We ran GGA-PBEsol on N substituting for O (next to 1 Sb) in Cs2BiSbO4 [C2] (6.25% N) and found that its total magnetic moment per cell is 1 Bohr magnetons and its largest single-site spin moment (m$_{max}$) is 0.275 Bohr magnetons.

We ran GGA-PBEsol on a neutral missing H atom in Ba$_{2}$H$_{3}$NO$_{6}$ [#189] (24-atom host supercell) and found that its total magnetic moment per cell is 1.002 Bohr magnetons and its largest single-site spin moment (m$_{max}$) is 0.713 Bohr magnetons.